At the PBEsol level, the band of the As-H stretch of AsH2 bonded to Si (the lower in wavenumber of 2 such; one mode per cell) at the reacting site after the step AsH3(g) → AsH2* + H* (at the two atoms of one dimer (bare Si and bare Sn)) on clean Si(001)-2×1 (2.4 nm² cell) (remark: the product may have lower forms) shows a mean length of the stretching bonds of 1.549 Å.

At the r2SCAN+rVV10 level, the band of the symmetric Mo-Cl stretch of Cl bonded to Mo (mixed with the skeletal bend at Mo bonded to two Cl and three O; torsion of OH bonded to Si; one mode per cell) at the reacting site after the step O-MoOCl3* + H2O → O-MoOCl2(OH)* + HCl (earlier: MoOCl4 binds at O-H and loses Cl as HCl) on (101) surface of α-cristobalite SiO2 with 4.9 Q³ silanols/nm² (A_cell = 1.6 nm²) (remark: the product may have lower forms) shows a mean length of the stretching bonds of 2.369 Å and a Cartesian force constant between the bond's two atoms (along the bond) of 7.5 eV/Å².

According to r2SCAN+rVV10, the band of the antisymmetric Hf-O stretch of OH bonded to two Hf (one mode per cell) at the reacting site before the step O-H* + O-HfCl3* → (O)2HfCl2* + HCl (earlier: HfCl4 binds at O-H and loses Cl as HCl) on amorphous HfO2 surface model (OH coverage = 6.7 nm⁻²) (A_cell = 1.2 nm²) (remark: one small patch, and a learned potential made the glass) has a mean length of the stretching bonds of 2.122 Å, a Cartesian force constant between the bond's two atoms (along the bond) of 8.2 eV/Å² and a share of the named motion in the band of 75 %.

At the PBEsol level, the band of the Hf-N stretch of NH2 bonded to Hf (one mode per cell) at the reacting site before the step N-HfCl2(NH2)* + NH3 → N-HfCl(NH2)2* + HCl (earlier: HfCl4 binds at N-H and loses Cl as HCl, then NH3 replaces the grafted group's Cl with NH2, releasing HCl) on β-Si3N4(0001) with 6.0 NH2 and 6.0 NH per nm² (1.5 nm² cell) shows a mean length of the stretching bonds of 2.118 Å.

At the PBEsol level, the band of the C-C stretch of CH bonded to two C and Ir (mixed with the bend of CH bonded to two C and Ir; the 2nd highest in wavenumber of 3 such; one mode per cell) at the reacting site after the step RuCp2 → Ru(C5H5)* + C5H5* on bare Ir(111) (1.0 nm² cell) (remark: the product may have lower forms) shows a mean length of the stretching bonds of 1.481 Å.